Calculated properties

Sr2RhH5 in I4mm / PBE / heat of formation -0.56 eV per atom